DFT results

TaWSe₄ (space group C2/m) by PBE+D3(BJ) → mean spacing of the layers 6.320 Å
1T'-MoTe₂ by r2SCAN+D3(BJ) → mean spacing of the layers 6.948 Å
Sn₃GeSe₈ (space group P2/m) by r2SCAN+D3(BJ) → mean spacing of the layers 6.203 Å
WMoSe₄ (space group C2/m) by r2SCAN+rVV10 → mean spacing of the layers 6.565 Å
NiPO3 (space group C2/m) by rev-vdW-DF2 (remark: not the ground state) → mean spacing of the layers 5.147 Å
In₃TeSeS (space group Cm) by PBE+D3(BJ) → mean spacing of the layers 8.486 Å
As₄P₃Br₃ (space group Cm) by PBE+D3(BJ) → mean spacing of the layers 5.770 Å
Ga2TeSe (space group Cm) by PBE+D3(BJ) → mean spacing of the layers 7.181 Å
ZrSe₃ (space group P2₁/m) by PBE+D3(BJ) → mean spacing of the layers 9.247 Å
TaNbS₄ (space group Cm) by PBE+D3(BJ) → mean spacing of the layers 5.922 Å
BiSbTe₃ (space group P2/m) by PBE+D3(BJ) → mean spacing of the layers 10.15 Å
W₃S₅Te (space group Cm) by PBE+D3(BJ) → mean spacing of the layers 6.322 Å
HfPtSSe3 (space group Pm) by PBE+D3(BJ) → mean spacing of the layers 5.755 Å
ZrSnSe₄ (space group P2/m) by PBE+D3(BJ) → mean spacing of the layers 5.961 Å
WMo₂ReS₈ (space group Pm) by PBE+D3(BJ) → mean spacing of the layers 5.993 Å
AlBr₃ (space group C2/m) by PBE+D3(BJ) → mean spacing of the layers 6.243 Å